Simulation summary

| Crystal | Space group | Case | Method | Remark | Result |
|---|---|---|---|---|---|
| amorphous oxide of In and Ga in the atomic ratio 1:2 | - | In atom (neighbours O at 2.01, 2.13, 2.14, 2.18 and 2.53 Å; nearest metal Ga at 3.06 Å; 3.88 Å from the defect) at an O vacancy (charge +2; the missing O was bonded to 2 In and 2 Ga; nearest metals In at 2.0 Å, Ga at 2.3 Å, Ga at 2.4 Å, In at 2.5 Å and In at 3.5 Å) | HSE06 on r²SCAN geometries | such values missed their lab check, which had only other elements; a learned potential made the glass | quadrupole coupling C_Q of ¹¹⁵In -380 MHz; field-gradient asymmetry η 0.32 |
| CF2 adsorbed on bare Ni(100) | - | coverage 1.04 per nm², reacted: split into CF (on Ni) and F (on Ni), 1 C-F bond opened | rev-vdW-DF2 | the same calculation in r2SCAN+rVV10 missed its lab check; other products may be lower | reactive adsorption energy from the gas (negative if exothermic) -3.97 eV |
| the reaction MoF6* + Si* → MoF5* + SiF* on Si-terminated Mo3Si(110) precovered with 8.9 Si per nm² | - | 1.35 nm² cell | optB88-vdW//rev-vdW-DF2 | the same calculation in rev-vdW-DF2 missed its lab check on clean surfaces' barriers; the barrier may be far too high, as the path may not begin at the reactant's lowest pose; the barrier may be too low, as DFT didn't follow the whole path; DFT didn't follow the whole path | activation barrier from the separately adsorbed reactants 1.24 eV |
| α-cristobalite SiO2(101) with 4.9 single silanols per nm² | - | reaction O-Ti(C5H5)(NMe2)2* + H2O → O-Ti(C5H5)(NMe2)(OH)* + HNMe2 (co-reactant's ligand exchange; following O-H* + TiCp(NMe2)3 → O-Ti(C5H5)(NMe2)2* + HNMe2; the grafted Ti is bonded to one O of the surface), 1.63 nm² cell | transition-state theory on r²SCAN+rVV10 | this method missed its lab check on barriers; a higher saddle may lie on the way; a lower path may exist | log10 of the rate constant of crossing the barrier in s⁻¹ (from the adsorbed state, 300 °C) 6.3; log10 of the rate constant of crossing the barrier in s⁻¹ (from the adsorbed state, 400 °C) 7.3 |
| gas-phase ligand exchange TiHCpCl2 + BH3 → TiH2CpCl + BH2Cl | - | - | collision-limit rate theory on ωB97M-V//ωB97X-D3(BJ) | not checked against measurements; no saddle was found, and the real rate may be far lower; the pair may be trapped as a complex | log10 of an upper bound on the reaction probability per collision (100 °C, high-pressure limit) -11.3; log10 of an upper bound on the reaction probability per collision (200 °C, high-pressure limit) -8.7; log10 of an upper bound on the reaction probability per collision (300 °C, high-pressure limit) -7.0; log10 of an upper bound on the reaction probability per collision (400 °C, high-pressure limit) -5.9 |
| polar orthorhombic (Pca21) HfO2 with Er on 6.25% of the cation sites and compensating vacancies on 1.56% of the O sites | - | (001) film at -2% biaxial strain, one quasi-random Hf30Er2O63 cell, uniform polarization reversal with the polar and spacer layers swapping roles | LDA | the same calculation in r2SCAN+rVV10 missed its lab check; real films switch at far lower fields | intrinsic coercive field from the path's steepest slope (forward) 13.5 MV/cm; intrinsic coercive field from the path's steepest slope (backward) 10.8 MV/cm |
| aluminum nitride | - | complex formed by the hydrogen interstitial and a germanium-for-aluminum substitution, charge +1, spin 1/2, about Cs symmetry, nucleus: Ge with 4 N at 1.87 Å, part of the defect, 2.52 Å from the atom with the most spin | HSE06 | this charge is never the stable one | quadrupole coupling eQVzz/h of ⁷³Ge -3.61 MHz; field-gradient asymmetry η 0.68; net spin on the atom (in its Voronoi cell) 0.001 electrons; net s spin on the atom (in its PAW sphere) 0.001 electrons; net d spin on the atom (in its PAW sphere) -0.001 electrons |
| diamond-cubic Ge | Fd-3m | N on Ge's site next to N on Ge's site, at the measured lattice, charge 0, D3d symmetry, local vibrational mode: the highest of 3, shared by the defect's N and N, 2-fold degenerate | r²SCAN | a nearby empty level may soften the modes too much; the cell may be too small | isotope shift of the harmonic wavenumber (¹⁵N in place of ¹⁴N at both of the defect's N) -17.5 cm-1 |